Simulation summary

MgCd2ZnSe4 (space group P-42m), neutral Cd interstitial, 32-atom cell, from the pure elements | PET-OMAD-S (machine-learned potential) | formation energy 2.16 eV
(110) orthorhombic BaHg<sub>2</sub> surface (space group Imma), 6.5 Å thick film | WC | electron work function 1.53 eV
Au2Zn2In (space group P4/mbm), neutral In vacancy, 30-atom cell, from the pure elements | r²SCAN | formation energy 0.15 eV
hexagonal CoNb<sub>3</sub>S<sub>6</sub> (space group P6<sub>3</sub>22), tin substitutional on niobium (Sn<sub>Nb</sub>) (site 1 of 2), 1 out of 12 | r²SCAN (remark: doubtful: a missing or small moment may come from starting with too little spin, or none) | energy of substitution 5.17 eV
(100) tetragonal ordered Rb<sub>0.5</sub>Li<sub>0.5</sub>Cl surface (space group P4/nmm), 7.1 Å thick film | PET-MAD-S 1.6 (machine-learned potential) | specific surface energy 0.23 J m-2
(10-10) rhombohedral InBiO<sub>2</sub> surface (space group R-3m), 8.7 Å thick film | HSE06 (remark: doubtful: it includes the strain energy of another functional's geometry) | specific surface energy 0.76 J m-2
(001) orthorhombic TaPt surface (space group Pmma), 14.9 Å thick film | PET-OMAD-S (machine-learned potential) | specific surface energy 2.45 J m-2
HfWSi (space group Pnma), In substituting for Si, 1 in 8 | MACE-MPA-0 (machine-learned potential) | energy of substitution 3.08 eV
monoclinic HfSnS<sub>3</sub>Te (space group Cm), neutral missing sulfur atom (V<sub>S</sub>) (site 6 of 6), 24-atom supercell, referenced to the pure elements | rev-vdW-DF2 (remark: doubtful: it includes the strain energy of another functional's geometry) | formation energy 4.46 eV
Ti4GaN2 (space group Cmcm), Ge substituting for Ga, 1 in 6 | r²SCAN | energy of substitution -0.31 eV
D024 ZrPt<sub>3</sub> (space group P6<sub>3</sub>/mmc), tantalum substitutional on zirconium (Ta<sub>Zr</sub>) (site 2 of 2), 1 out of 8 | r²SCAN | unit-cell parameter a 5.669 Å | lattice constant c 9.319 Å | doped-site bond distance d<sub>avg</sub>, averaged over the 12 nearest neighbours 2.814 Å | volume change per atom -0.446 %
Pd2Si (space group P4/nmm), Ge substituting for Si, 1 in 8 | SOGGA | energy of substitution 0.54 eV